* (110)-oriented CsCl-type uranium arsenide surface, 9.8 Å film: r2SCAN (remark: doubtful: it includes the strain energy of another functional's geometry) surface formation energy 0.90 J m⁻²
* (110)-oriented GaZnSc$_{2}$ surface [#225], 9.3 Å film: HISS (remark: doubtful: it includes the strain energy of another functional's geometry) surface formation energy 1.42 J m⁻²
* HMnCl$_{3}$, indium replacing manganese (In$_{\mathrm{Mn}}$) in a sheet, 1 in 6: r2SCAN+rVV10 (remark: not the ground state) electron affinity (EA) 4.90 eV
* Hf2RhAu3 [P4mm], (110) surface, 9.8 Å film: r2SCAN mean nearest-neighbour (NN) spacing 2.745 Å, vertical distance between the film's topmost and bottommost nuclei 7.537 Å, min. internuclear distance 2.618 Å
* EuCr2As2 [Immm], Ni substituting for Cr, 1 in 16: PBEsol unit cell dimension a 3.853 Å, length of lattice vector b 3.855 Å, c 11.92 Å, avg. dopant–NN distance (8 neighbors) 2.565 Å, change in average atomic volume -0.500 %
* (010)-oriented BiAgBaSe$_{3}$ surface [#11], 8.5 Å film: r2SCAN surface formation energy 0.47 J m⁻²
* ordered GaP$_{0.625}$As$_{0.375}$ [#1], neutral antisite phosphorus on the arsenic sublattice (P$_{\mathrm{As}}$) (site 2 of 3), 32-atom cell, from the pure elements: HSE06 (remark: doubtful: it includes the strain energy of another functional's geometry) formation energy E$_{f}$ -0.10 eV
* CoAgF$_{4}$ [#65], zinc replacing cobalt (Zn$_{\mathrm{Co}}$), 1 in 4: r2SCANh (remark: not the ground state) calculated energy gap between occupied and unoccupied states 0.000 eV, net spin magnetization integrated over the cell 11 Bohr magnetons, maximum atom-resolved spin moment 3.233 Bohr magnetons
* SnGe$_{2}$SiTe$_{8}$ [#81]: PBEsol+D3(BJ) calculated band-gap energy 0.15 eV
* Pb3Zn2S2Te3 [Cm], (010) surface, 6.1 Å film: r2SCAN IP 5.10 eV
* B2 RuV [#221], indium replacing vanadium (In$_{\mathrm{V}}$), 6.25% In: HSE06 near-Fermi-level density of states (DOS, window half-width ≈ 0.4 eV) 0.857 states/eV per atom
* Ti7Nb3Ga3Sb3 [P-62m], neutral Sb vacancy, 32-atom cell: r2SCAN+SOC (remark: doubtful: the average over energy may be far from the value at the Fermi level itself, and can even change the other way) near-Fermi-level density of states (DOS, window half-width ≈ 0.4 eV) 0.843 states/eV per atom
* LiBa5Nb4O15 [R-3m], S substituting for O (site 1 of 3), 1 in 15: r2SCAN+D3(BJ) near-Fermi-level density of states (DOS, window half-width ≈ 0.4 eV) 0.146 states/eV per atom
* Sc3IrRh2Sn3 [P-62m], (10-10) surface, 12.8 Å film: r2SCAN+SOC electron work function 4.05 eV
* SnTa$_{2}$O$_{6}$ [#12]: MACE-MPA-0 (machine-learned potential) polycrystalline shear modulus in the Voigt-Reuss-Hill approximation 45.66 GPa, Hill Young's modulus E$_{H}$ 119.8 GPa, Voigt-Reuss-Hill Poisson ratio ν$_{VRH}$ 0.312, longitudinal wave speed c$_{L}$ in a polycrystal 4.848 km s⁻¹, shear sound speed (polycrystalline) 2.534 km s⁻¹, Debye temperature (elastic) 342.5 K
* Cd$_{8}$S$_{6}$SeTe [#160]: HSE06 calculated max. energy gap near E$_{F}$ 0.543 eV, calculated energy gap between occupied and unoccupied states 0.543 eV
* (100)-oriented MoTi$_{3}$C$_{4}$ surface [#139], 10.7 Å film: BEEF-vdW near-Fermi-level density of states (DOS, window half-width ≈ 0.2 eV) 0.315 states/eV per atom
* TiMo3STe7 [Pm], neutral Te vacancy (site 7 of 7), 24-atom cell: r2SCAN+rVV10 average outward displacement of the defect's nearest neighbors -0.077 Å, maximum host-atom displacement 0.152 Å
* Sb4SSeTe4, sheet: PBEsol calculated max. energy gap near E$_{F}$ 0.816 eV, calculated energy gap between occupied and unoccupied states 0.816 eV
* Pd9GaSn2 [I4mm], neutral Ga-on-Sn antisite (site 2 of 2), 24-atom cell: r2SCAN near-Fermi-level density of states (DOS, window half-width ≈ 0.4 eV) 0.331 states/eV per atom
* Ga$_{6}$Se$_{5}$S [#8]: rVV10 conduction-band effective mass 0.08 m_0
* (110)-oriented SnCaSr surface [#216], 13.6 Å film: HSEsol (remark: doubtful: it includes the strain energy of another functional's geometry) surface formation energy 0.61 J m⁻²
* (100)-oriented NiCaSi$_{3}$ surface [#107], 8.1 Å film: BEEF-vdW (remark: doubtful: it includes the strain energy of another functional's geometry) surface formation energy 0.99 J m⁻²
* Re$_{2}$Hf$_{13}$Te$_{10}$ [#79], far pair: CHGNet 0.3.0 (machine-learned potential) (remark: doubtful: it includes the strain energy of another functional's geometry) pair interaction energy (negative = attractive) 0.785 eV
* (110)-oriented Zn$_{3}$CrZr$_{4}$ surface [#123], 11.6 Å film: HISS (remark: doubtful: it includes the strain energy of another functional's geometry) surface formation energy 1.16 J m⁻²
* VTiO$_{4}$ [#119]: PBEsol average volume per atom 11.0 Å^3/atom
* (001)-oriented Ti$_{2}$TaO$_{6}$ surface [#136], 4.5 Å film: HSE06 calculated band-gap energy 2.06 eV
* AlGaZnSc [#47], neutral antisite aluminum on the scandium sublattice (Al$_{\mathrm{Sc}}$), 32-atom cell: PBEsol near-Fermi-level density of states (DOS, window half-width ≈ 0.4 eV) 0.354 states/eV per atom
* (110)-oriented Au$_{4}$Ni surface [#87], 4.5 Å film: r2SCAN (remark: doubtful: the average over energy may be far from the value at the Fermi level itself, and can even change the other way) near-Fermi-level density of states (DOS, window half-width ≈ 0.2 eV) 0.745 states/eV per atom
* Mo$_{2}$V [#139], neutral hydrogen at an interstitial site (H$_{\mathrm{i}}$), 27-atom cell: r2SCAN+SOC near-Fermi-level density of states (DOS, window half-width ≈ 0.4 eV) 0.514 states/eV per atom
* PdPtS4 [Fdd2]: LDA (remark: doubtful: it includes the strain energy of another functional's geometry) ΔE$_{f}$ -0.40 eV atom⁻¹
* AuTi$_{3}$H$_{3}$ [#223]: HSEsol near-Fermi-level density of states (DOS, window half-width ≈ 0.4 eV) 0.236 states/eV per atom